When CaIr$_{2}$Si$_{2}$ (I4/mmm, No. 139) is calculated with r2SCAN, with independent particles, the thin-film extinction coefficient (k) at λ = 365 nm is 1.76 and the thin-film refractive index (n) at λ = 365 nm is 2.68.